When zinc-blende SiGe is calculated with SCAN, the formation energy is 0.0 eV/atom.

In the lab, BaO (Fm-3m) at ambient pressure shows a band gap of 3.9 eV. We ran DFT (LDA) on rock-salt barium oxide in Fm-3m (P = 2 GPa) and found that its theoretical band gap is 1.7 eV.